Simulation summary

formula  space group  system  theory  remark  result
reaction Mo(PhEt)2* → Mo(PhEt)* + PhEt* on Mo(321) precovered with 9.0 NH per nm²  -  1.67 nm² cell, PhEt: ethylbenzene  r²SCAN+rVV10//rev-vdW-DF2  the same calculation in rev-vdW-DF2 missed its lab check on clean surfaces' barriers; the saddle has no imaginary mode on a rigid slab; the layer rearranges into a higher form than its reference, and a lower one may exist; the search may have missed a lower arrangement of the layer; getting through the layer probably has a higher barrier; the top lies below the separated reactants or products  activation barrier from the adsorbed reactant -0.22 eV; energy of the transition state relative to the gas-phase reactant -1.08 eV
diamond cubic Si  Fd-3m  C on Si's site next to Te on Si's site, charge +1, spin 1/2, about C3v symmetry, nucleus: Si with 4 Si at 2.34 to 2.41 Å, 3.76 Å from the atom with the most spin, mean of 6 alike  DD-PBE0 on HSE06 geometries  sensitive to the k-mesh  net spin on the atom (in its Voronoi cell) 0.010 electrons
non-crystalline In-Ga oxide of metal composition In:Ga = 1:1  -  O atom (bonded to 1 In and 2 Ga; 3.14 Å from the defect) at an O vacancy holding one H (charge +1; as H on metal; the missing O was bonded to 1 In and 2 Ga; nearest metals Ga at 1.9 Å, In at 2.3 Å, Ga at 2.8 Å, In at 3.5 Å and In at 3.6 Å)  r²SCAN  not checked against measurements; a learned potential made the glass; without the cell's charged background, about 0.2 eV higher per unit of positive charge; with the core hole its sign may differ  initial-state O 1s binding-energy shift (relative to its element's mean in the defect-free film) -0.59 eV; initial-state O 1s binding-energy shift (relative to the same atom without the defect) -0.16 eV
IrO2  P42/mnm  cleavage on the (110) plane, rutile-type structure, cut between atomic planes 0.74 Å apart, with O outermost on both sides  r²SCAN  may be of another magnetic state  traction (at a rigid opening of 0.15 Å) 25.7 GPa; traction (at a rigid opening of 0.3 Å) 33.9 GPa; traction (at a rigid opening of 0.37 Å) 34.5 GPa; traction (at a rigid opening of 0.45 Å) 33.7 GPa; traction (at a rigid opening of 0.6 Å) 30.1 GPa; traction (at a rigid opening of 0.8 Å) 23.7 GPa
Mo(110)/m-HfO2(010)/Mo(110) stack with 5.6 extra O atoms per nm²  -  added Mg atom (bonded to 7 O at 2.02 to 2.48 Å; 3.2 Å into the monoclinic HfO2(010) from the electrode's outer plane) at Mg on Hf's site (3.2 Å into the monoclinic HfO2(010) from the electrode's outer plane) in a stack  LAK ΔSCF on r²SCAN geometries  atoms' shifts narrowly missed their lab check; one small model of the interface; the oxide's binding energies are probably too high  core-level Mg 2p binding energy (from the Fermi level, calibrated to one measured line) 50.14 eV
a 6-atom Sb cluster on bare β-Si3N4(0001)  -  lowest form found, unreacted with the surface  HSE06+D3(BJ)//r²SCAN+rVV10  the same calculation in r2SCAN+rVV10 missed its lab check; a larger cell may hold a lower, longer shape; the surface is metastable, as it has a lower form; the flat form isn't level  binding energy per atom against isolated adatoms (positive if bound) 0.63 eV; binding energy per atom against free atoms (positive if bound) 3.88 eV; energy to split into adsorbed clusters of 4 and 2 atoms -1.66 eV
added bromine atom in amorphous W2N  -  in one cell, at the most stable site, with nearby atoms W 2.55, W 2.68, W 2.73, N 2.89, W 2.93, W 2.95, W 3.21 Å away  r²SCAN  a most stable site has a host atom moved to another place, and a lower one may have been missed; a learned potential made the glass  vibrational frequency of Br in the fixed host (lowest of three modes) 119 cm⁻¹; vibrational frequency of Br in the fixed host (middle of three modes) 156 cm⁻¹; vibrational frequency of Br in the fixed host (highest of three modes) 202 cm⁻¹
α-cristobalite SiO2(101) surface with 4.9 single silanol groups per nm²  -  surface O atom (bonded to H and Si, and to Ta of the adsorbate; donating an H bond to O; 0.1 Å below the adsorbate-free surface's top heavy atom) beside the adsorbed product of the step O-TaCl4* + NH3 → O-TaCl3(NH2)* + HCl (earlier: TaCl5 binds at O-H and loses Cl as HCl), θ = 0.61 nm⁻²  r²SCAN+rVV10  the product may have lower forms  bond length O-H 0.98 Å; bond length O-Si 1.68 Å; bond length O-Ta (to the adsorbate) 2.39 Å; hydrogen-bond length from H to its acceptor (donated to O) 2.10 Å
c-BN  -  Be_{B}-H_{i} complex, charge -1, spin 1/2, about C3v symmetry, nucleus: B with 4 N at 1.54 to 1.59 Å and 1 H at 1.62 Å, 1.62 Å from the atom with the most spin, mean of 3 alike  PBEsol on HSE06 geometries  this charge is never the stable one  isotropic ¹¹B hyperfine coupling a 4.49 MHz; axial ¹¹B hyperfine coupling b (A∥ = a + 2b) 2.48 MHz; quadrupole coupling eQVzz/h of ¹¹B -0.43 MHz; net spin on the atom (in its Voronoi cell) 0.009 electrons
a shorted capacitor of tetragonal (P4mm) BaTiO3 (001) between V(001) electrodes  -  17 cation planes thick, ending in BaO, bcc V strained to fit the film, started as one domain, polarity named as it started  r²SCAN+rVV10  not checked against measurements; the electrode is strained by up to 5.9%; the film split into two opposed domains, so its polarization and field are only means; carriers spilled into the film in r2SCAN+rVV10, so barriers and fields reflect a pinned band edge, not the interface; rough, as the potential in the film isn't linear  electric displacement field in the film's middle 5.6 μC/cm²
NO on aminated monoclinic-phase HfO2(001), 3.8 μ₂-NH2 and 3.8 μ₂-OH per nm²  -  associative (non-dissociative) adsorption at 0.95 nm⁻²  r²SCAN+rVV10  not checked against measurements; the surface is metastable, as it has a lower form  adsorption energy (negative if bound) -0.46 eV
amorphous InGaZnO_x (In/Ga/Zn molar ratio 3/2/1)  -  In atom (bonded to 5 O; 3.89 Å from the defect) at an O vacancy holding two H (charge 0; as two H on metals; the missing O was bonded to 2 In, 1 Ga and 1 Zn; nearest metals Zn at 1.7 Å, Ga at 2.0 Å, In at 2.8 Å, In at 2.8 Å and In at 3.2 Å)  HSE06 on r²SCAN geometries  such values missed their lab check, which had only other elements; a learned potential made the glass; includes a lasting rearrangement of the glass  quadrupole coupling C_Q of ¹¹⁵In 284 MHz
Te on Se's site beside a vacancy of Se across the layer in free-standing monolayer 2H-WSe2  -  -  rev-vdW-DF2  -  most stable charge with Fermi level in mid gap 0.00 e
hydroxyl-terminated MgO(111) with 13.1 bridging OH groups per square nanometer  -  C atom (bonded to 2 F, and to O of the surface) of intact adsorbed CF2, θ = 1.09 nm⁻²  r²SCAN ΔSCF on r²SCAN+rVV10 geometries  its lab check passed, but had no case like this; at best metastable, as a reacted form is lower  core-level C 1s binding energy (from the vacuum level of the adsorbate-free surface, calibrated to one measured line) 291.51 eV
a-InGaZnO4 (cooling rate 3 K/ps)  -  O atom (bonded to 2 In and 2 Zn; 3.94 Å from the defect) at an O vacancy (charge +2; the missing O was bonded to 2 In, 1 Ga and 1 Zn; nearest metals Zn at 2.3 Å, Ga at 2.3 Å, In at 2.4 Å, In at 2.4 Å and Zn at 3.7 Å)  r²SCAN  such values missed their lab check; a learned potential made the glass  quadrupole coupling C_Q of ¹⁷O -1.40 MHz; field-gradient asymmetry η 0.54
Zn-doped Σ13 (510)[001] symmetric tilt GB in fcc Cu  -  number of solute atoms per unit GB area = 1.02 nm⁻²  GGA-PBEsol  the same calculation in r2SCAN missed its lab check  segregation energy from its most stable site in bulk Cu (negative if bound) (most stable site) -0.23 eV